Mg-doped m-Hf₀.₅Zr₀.₅O₂ (P21/c), 6.25 cat% Mg, with 3.12% compensating O vacancies (clamped to the polar phase's (001) plane at +2% biaxial strain, in its own lowest orientation, one quasi-random Hf15Zr15Mg2O62 cell) was studied in r2SCAN+rVV10, where its average Bader charge of Hf equals 2.71 e.
Within rev-vdW-DF2, the conversion of surface-bound N₂H₄ to surface-bound NH₂NH and one H adatom on Ir(111) with acac preadsorbed at an areal density of 3.1 nm⁻² (1.61 nm² cell, acac: acetylacetonate) (remark: this method missed its lab check on clean surfaces' barriers; the layer has a lower arrangement that the search missed; the barrier may be too high, as the path starts above the reactants' lowest state; the search may have missed a lower arrangement of the layer; any barrier to entering the layer is left out) is found to have a transition-state energy relative to the gas-phase reactant of -0.66 eV.
the P atom at the coherent Ir/Ru interface with Ir(111) ∥ Ru(0001) (one solute atom per 0.77 nm², matched at 1:1 surface cells, rotated by 0°, Ru strained by 0.5% and 0.5%) was studied in r²SCAN (remark: this method missed its lab check; an idealized interface, with no sites tried inside the Ru; the conductor would break within itself first), where its ΔW_sep per solute atom (Rice-Wang), solute on the Ir fracture surface, negative for embrittlement equals -3.51 eV and its solute-induced change in work of separation, with the solute on the Ir side after fracture equals -0.73 J m-2.
The band of the C-O stretch of CO bonded to Ru (one mode per cell) at the reacting site after the step Ni(CO)4 → Ni(CO)3* + CO* on pristine Ru(0001) (1.0 nm² cell) was studied in PBEsol (remark: the product may have lower forms), where its avg. bond length (stretching bonds) equals 1.159 Å.